{"formula": "I4/mmm In(001) on P-3m1 PtS2(0001)", "xc": "r2SCAN+rVV10", "shortest distance across [Å]": 2.82, "interface dipole [eV]": -1.09}
{"formula": "Os (10-11)/YScO3 (110) interface", "xc": "r2SCAN+rVV10", "shortest distance across [Å]": 2.01, "interface dipole [eV]": 2.89}
{"formula": "Li2CeN2 (0001)/Cu2O (111) interface", "xc": "r2SCAN+rVV10", "work of separation [J/m²]": 1.33, "shortest distance across [Å]": 1.90, "interface dipole [eV]": -2.51}
{"formula": "Al0.0625Ga0.9375N/In0.1875Al0.5Ga0.3125N interface, coherently strained to (0001)-oriented GaN", "xc": "HSE06 + SOC", "electron barrier from the first layer into the second [eV]": -0.0526, "calculated first layer's gap [eV]": 3.35, "calculated second layer's gap [eV]": 3.37}
{"formula": "InPO4", "sg": "P6222", "xc": "DFT-r2SCAN", "density [g/cm³]": 3.20, "energy above competing phases [meV/atom]": 173, "cohesive energy [eV/atom]": 4.94, "lab value": "InPO4 (Cmcm): density 4.9 g/cm³"}
{"formula": "Ni2MnTe3", "sg": "P63/mmc", "xc": "DFT-r2SCAN", "formation energy [eV per atom]": -0.25}
{"formula": "Sr (111) on top of N-ended Ta2N (11−21) (ε-Fe2N type)", "xc": "r2SCAN+rVV10", "work of separation [J/m²]": 1.65, "spacing [Å]": 1.72}
{"formula": "R-3m Sb2Te3(0001) on R-3m NaRhO2(10-14)", "xc": "r2SCAN+rVV10 with HSE06 band edges", "valence offset (film less substrate) [eV]": 0.751, "conduction offset (film less substrate) [eV]": -2.29}
{"formula": "hexagonal Si3N4 (11-20)/RbLuO2 (0001) interface", "xc": "r2SCAN+rVV10", "work of separation [J/m²]": 0.633, "shortest distance across [Å]": 2.98, "interface dipole [eV]": 4.75}
{"formula": "cubic HfO2 (110)/MgTi2O5 (001)", "xc": "r2SCAN+rVV10 with HSE06 band edges", "valence offset (film less substrate) [eV]": 0.683, "conduction offset (film less substrate) [eV]": 1.66}
{"formula": "WS2 on Mo0.5W0.5S2", "xc": "r2SCAN+rVV10 with HSE06 band edges", "electron barrier from the lower sheet into the upper [eV]": 0.191}
{"formula": "P63/mmc WSe2(0001) on P42/mnm MgF2(101)", "xc": "r2SCAN+rVV10 with HSE06 band edges", "valence offset (film less substrate) [eV]": 5.54, "conduction offset (film less substrate) [eV]": -2.68}